{"formula": "Sr2GaSnBi", "sg": "Pmmn, No. 59", "xc": "r2SCAN+rVV10", "Re εr at 633 nm wavelength": 10, "ε″(633 nm)": 16}
{"formula": "Y2Cu4ZnSi3", "sg": "P-4m2", "xc": "r²SCAN", "volume [Å^3/atom]": 15.8}
{"formula": "RbNiPu2S4", "sg": "Cmcm, No. 63", "xc": "r²SCAN", "nickel 3d density of states at the Fermi energy per eV per nickel atom": 1.15, "plutonium 6d density of states at the Fermi energy per eV per plutonium atom": 0.094, "plutonium 5f density of states at the Fermi energy per eV per plutonium atom": 0.50, "sulfur 3p density of states at the Fermi energy per eV per sulfur atom": 0.066}
{"formula": "LaNiRhSbP", "sg": "P4/nmm, No. 129", "xc": "r²SCAN", "single-crystal elastic constant C11 [GPa]": 189, "single-crystal elastic constant C12 [GPa]": 95.5, "single-crystal elastic constant C13 [GPa]": 89.9, "single-crystal elastic constant C33 [GPa]": 194, "single-crystal elastic constant C44 [GPa]": 71.9, "single-crystal elastic constant C66 [GPa]": 55.0}